AlY2Te in Cmcm
functional: r2SCAN+rVV10
mean atomic volume: 27.0 Å³/atom

MnZnGeO4 in P4322
functional: r2SCAN+U+rVV10
mean atomic volume: 10.7 Å³/atom

Mo12ZrZn11O48 in C2
functional: r2SCANh
mean atomic volume: 10.9 Å³/atom

In16Zn7PbO32 in P-43m
functional: r2SCANh
mean atomic volume: 12.9 Å³/atom

τ-Al2Co21B6
functional: r2SCAN meta-GGA
mean atomic volume: 9.7 Å³/atom

Ba6Sb3O2 in C2/m
functional: r2SCAN meta-GGA
mean atomic volume: 37.3 Å³/atom

Ta12Bi3SbO36 in Cm
functional: r2SCANh
mean atomic volume: 13.2 Å³/atom

NaPb2IO6 in P21/c
functional: r2SCAN+rVV10
mean atomic volume: 13.7 Å³/atom

Rh3Fe4CoZn4O16 in C2/m
functional: HSE06 hybrid DFT
mean atomic volume: 10.6 Å³/atom

Zr4Rh2N in Fd-3m
functional: r2SCAN meta-GGA
mean atomic volume: 17.0 Å³/atom

GaCo5Mn4 in P4/mmm
functional: r2SCAN meta-GGA
mean atomic volume: 11.6 Å³/atom

RbAgCO3 in Ibca
functional: r2SCAN meta-GGA
mean atomic volume: 15.7 Å³/atom

W16Ba7O48Te in P1
functional: r2SCAN+U
mean atomic volume: 15.4 Å³/atom

Rh4YCa in F-43m
functional: r2SCAN meta-GGA
mean atomic volume: 17.6 Å³/atom

ZrSc3N3 in I-43m
functional: revTPSS
mean atomic volume: 13.3 Å³/atom

Sc30NS42 in Pm, no spin
functional: r2SCAN meta-GGA
mean atomic volume: 19.3 Å³/atom